MACE-MPA-0 (machine-learned potential) run on HfTi₃O₈ (space group C2/m), neutral antisite hafnium on the titanium sublattice (Hf_Ti) (site 1 of 2), 36-atom supercell, referenced to the pure elements finished: defect formation energy = -1.50 eV
MACE-MPA-0 (machine-learned potential) run on SiGe (space group Cm), neutral vacancy on the germanium sublattice (V_Ge) (site 2 of 6), germanium-rich, 36 atoms/cell finished: defect formation energy = 2.60 eV
PET-OMat-S+D3(BJ) (machine-learned potential) run on β-germanium nitride, neutral vacancy on the germanium sublattice (V_Ge), germanium-rich, 28 atoms/cell finished: defect formation energy = 9.15 eV
PBE+D3 run on calcium diantimonide (space group Cmcm), neutral oxygen interstitial (Oᵢ), calcium-rich, 30 atoms/cell (remark: doubtful) finished: defect formation energy = -2.52 eV
GGA-PBE run on C15 yttrium dialuminide, neutral vacancy on the aluminum sublattice (V_Al), yttrium-rich, 48 atoms/cell finished: defect formation energy = 1.32 eV
PET-OMat-S (machine-learned potential) run on cobalt triantimonide (space group Im3̄), neutral antisite cobalt on the antimony sublattice (Co_Sb), cobalt-rich, 32 atoms/cell finished: defect formation energy = 2.47 eV
PW91 run on Sr₂MgReO₆ (space group Fm3̄m), neutral vacancy on the magnesium sublattice (V_Mg), 40-atom supercell, referenced to the pure elements (remark: doubtful: it includes the strain energy of another functional's geometry) finished: defect formation energy = 4.50 eV
GGA-PBEsol run on TaNb₂CN₂ (space group P6̄m2), neutral vacancy on the carbon sublattice (V_C), +1.5% biaxial strain in the (0001) plane of the ordered structure, 24-atom supercell, referenced to the pure elements finished: defect formation energy = 2.13 eV
GGA-PBE run on zinc metavanadate (space group C2), neutral hydrogen interstitial (Hᵢ), 36-atom supercell, referenced to the pure elements finished: defect formation energy = -0.14 eV
SevenNet-l3i5 (machine-learned potential) run on Hf3ZrO8 (space group Pmm2), neutral O vacancy (site 3 of 6), 24-atom cell, from the pure elements finished: defect formation energy = 6.16 eV
GGA-PBEsol run on La₂Pd₂Cd (space group P4/mbm), neutral antisite cadmium on the palladium sublattice (Cd_Pd), 30-atom supercell, referenced to the pure elements finished: defect formation energy = 1.30 eV
PET-OMat-S (machine-learned potential) run on HfTiNb₂N₄ (space group Pmm2), neutral vacancy on the nitrogen sublattice (V_N) (next to 2 Hf, 2 Nb and 2 Ti), 32-atom supercell, referenced to the pure elements finished: defect formation energy = 2.73 eV